Calculated properties

- hexagonal silicon carbide (SiC) (space group P-6m2, no. 187): GFN1-xTB (tight binding) shear modulus (Hill average) 121.5 GPa, Young's modulus (Hill average) 302.5 GPa, elastic constant C11 375.7 GPa, elastic constant C12 113.6 GPa, elastic constant C13 88.92 GPa, elastic constant C33 447.4 GPa [lab value: SiC (6H, P63mc): Young's modulus = 450 GPa (approximate value); SiC (phase not stated): shear modulus = 168 GPa (298 K)]